compound & space group & system & measured & functional & result \\
\hline
t-HfO$_{2}$ & - & (100) slab, 9.0 Å slab & HfO2 (phase not stated): electron affinity = 2.5 eV & PW91 & E$_{vac}$ − E$_{CBM}$ 1.77 eV \\
Ga$_{6}$P$_{5}$As & P3m1 & neutral P vacancy (site 2 of 5), periodic cell with 36 atoms & - & PBE & mean outward NN displacement Δr around the defect -0.189 Å; maximum atomic displacement in the host lattice 0.248 Å \\